DFT results

Crystal; Case; Theory; Remark; Energy relative to the preferred form with site symmetry 3m [eV]; Mean nearest-neighbor distance of Te [Å]; Shortest nearest-neighbor distance of Te [Å]; Longest nearest-neighbor distance of Te [Å]; Displacement of Te from the lattice site [Å]
tellurium-doped diamond (Fd-3m, 0.781% of C sites substituted, 1.4×10²¹ cm⁻³); periodic array of neutral dopants, at the undoped r2SCAN lattice, lowest competing form, site symmetry 3m; r²SCAN; not checked against measurements; 0.21; 1.931; 1.901; 2.022; 0.14